Computed values

* rhombohedral ordered Mg0.5Cd0.5SnO3 (No. 146), +2% [1-100] uniaxial strain, lateral dimensions fixed: PBEsol+D3(BJ) calculated smallest direct gap 1.608 eV
* SnGe (P63/mmc), at 6 GPa: PET-MAD-S 1.6 (machine-learned potential) cell volume per atom 22.3 Å^3/atom
* cubic Ru2FeV (No. 225), at the lattice parameters of Ru2FeSn: PET-OMat-S (machine-learned potential) compression modulus 162 GPa
* PtS2, atomically thin sheet, at the lattice parameters of PtSe2: DFT (PBE) conduction band minimum below the vacuum level 4.83 eV
* Na2PdC2 (P-3m1), at 5 GPa: DFT (r2SCAN) electron band mass 0.21 mₑ
* ZrTiPb2 (Pmma), +2% uniaxial strain along [100]: DFT-LDA lattice constant a 8.428 Å, b 4.064 Å, c-axis length 5.007 Å, density 10.72 g cm⁻³, average nearest-neighbor distance 2.929 Å, shortest Ti–neighbor distance in the first coordination shell 2.929 Å
* tetragonal FeCu3 (No. 123): DFT (r2SCAN) magnetic moment 0.72 μ_B/atom
* tetragonal Sr2PbZrO6 (No. 123): DFT (PBEsol) electron band mass 0.23 mₑ
* hexagonal AlP (No. 194): rVV10 elastic tensor component C11 160.6 GPa, elastic tensor component C12 112.1 GPa, elastic tensor component C13 1.79 GPa, elastic tensor component C33 16.94 GPa, elastic tensor component C44 0.09 GPa
* lacunar spinel Mo4AlS8 (No. 216), under biaxial strain of -1.5% in the (001) plane: DFT (PBEsol) calculated Eg 0.00 eV
* trigonal ordered Cd0.5Hg0.5Se0.5Te0.5 (No. 156), under biaxial strain of -3% in the (0001) plane: DFT (r2SCAN) calculated Eg 0.00 eV
* TiMoN (I41md): DFT (PBEsol) near-Fermi-level density of states (DOS, window half-width ≈ 0.4 eV) 0.714 states/eV per atom, energy relative to the I-4m2 ordering -12.70 meV/atom
* monoclinic K4AgAuBi2 (No. 12): PBE+D3(BJ) electron band mass 0.27 mₑ
* monoclinic NbTa2Ge2Si4 (No. 5): DFT (r2SCAN) near-Fermi-level density of states (DOS, window half-width ≈ 0.2 eV) 0.337 states/eV per atom
* orthorhombic ordered CoGe0.5Si0.5 (No. 31): revPBE magnetic moment 0.14 μ_B/atom
* trigonal TaSi5C6 (No. 156): PET-OMat-S (machine-learned potential) elastic tensor component C44 87.51 GPa, Poisson's ratio νH in the Hill approximation 0.234, polycrystalline longitudinal sound velocity 8.774 km/s, transverse sound velocity vt of the polycrystalline aggregate 5.173 km/s, Debye temperature ΘD from the average sound velocity 764.6 K
* trigonal K2Sb2TiS6 (No. 147): DFT (PBEsol) cell volume per atom 25.2 Å^3/atom
* rhombohedral Cr3MnSi4 (No. 146), under biaxial strain of -1.6% in the (0001) plane: LAK (remark: doubtful) maximum spin magnetic moment on a single atom 2.070 μ_B
* rhombohedral Sn2PbSi (No. 160): DFT (PBE) cell volume per atom 33.6 Å^3/atom
* trigonal ordered Ga0.5Al0.5N (No. 156): PBEsol+D3(BJ) enthalpy of formation -1.04 eV/atom
* cubic GeTe (No. 216): optB88-vdW enthalpy of formation 0.15 eV/atom; vs experiment: GeTe (R3m): formation enthalpy -7.8 kcal/mol (298 K)
* HfP (Fm-3m): DFT (PBE) elastic tensor component C44 47.31 GPa, Poisson's ratio νH in the Hill approximation 0.270, polycrystalline longitudinal sound velocity 5.131 km/s, transverse sound velocity vt of the polycrystalline aggregate 2.879 km/s, Debye temperature ΘD from the average sound velocity 363.8 K
* monoclinic Ta5Nb (No. 10), -2.4% uniaxial strain parallel to [001]: revPBE Fermi-level density of states 1.287 states/eV per atom
* orthorhombic HfTa2Si6 (No. 21), under biaxial strain of +2.4% in the (010) plane: PET-OMat-S (machine-learned potential) E_strained − E_unstrained 20.23 meV/atom, average in-plane stress (σxx + σyy)/2 (tensile > 0) 8.543 GPa